First-principles data

Compound, Space group, System, Theory, Remark, Magnetic moment per atom [μB/atom], experiment
Fe3Mn2, Fmmm, uniaxially strained by -1.2% along [010], PBEsol, -, 1.57, -
TaCo2Ti, P4/mmm, shear strain of +2.4% between the [001] and [110] directions, PBEsol, -, 0.00, -
Ni2FeNbO6, R3, -, r²SCAN, -, 0.50, -
ReMoSe4, P-6m2, -, vdW-DF-cx, -, 0.05, -
GaMnCu2Se4, I-4, ε_biax = +1.6% in the (001) plane, PW91, -, 0.50, -
hexagonal FeTe, P63/mmc, -, PBE, -, 0.94, -
PdCo, R-3m, -, WC, -, 1.10, PdCo (phase not stated): saturation moment per atom 1.16 μB
RuIrCl6, -, "sheet, ε_xx = +2%, other strain components zero, x ∥ shortest lattice vector", PBE, -, 0.12, -
PtMnSe2, P-3m1, -, PBE, -, 0.00, -
Fe2CoPt3Ni2, Pmm2, +0.5% biaxial strain in the (001) plane, PBEsol, doubtful, 1.26, -
Sr2ZrRuO6, P4/mmm, -, LDA, -, 0.13, -
NiCoPI, P3m1, using the CoNiPBr cell parameters, LDA, -, 0.38, -